When Mg2AgO6Br (R3) is calculated with r2SCAN meta-GGA (remark: doubtful: two programs disagree under PBEsol), the refractive index at 589 nm is 2.541.

We ran r2SCAN meta-GGA on Bi₉Cd₄Sr₉ (Pbam) and found that its density of states within about 0.4 eV of the Fermi energy is 0.275 states/eV per atom.

When YLu3Cu4C4 (Pmm2) is calculated with r²SCAN+D3(BJ), the relative energy E_rel (reference: I-42m ordering) is -0.673 meV per atom.

We ran PBEsol+DMFT on CTi (P6₃/mmc) (P = 8 GPa) and found that its maximum long-time d-shell magnetic moment in the paramagnetic phase is 0.000 Bohr magnetons, its largest equal-time local magnetic moment of any d shell is 1.468 Bohr magnetons and its quasiparticle mass renormalization is 1.052.